[HSE06 with independent particles] Cd3ZnSe4 (I-42m), wavelength: 193: absorption coefficient at 193 nm on HSE06's bands = 128.35 per μm, electronic permittivity by independent particles on HSE06's bands = 5.80
[HSE06 with independent particles] La3AlO6 (Ia-3), wavelength: 193: absorption coefficient at 193 nm on HSE06's bands = 15.28 per μm, electronic permittivity by independent particles on HSE06's bands = 3.72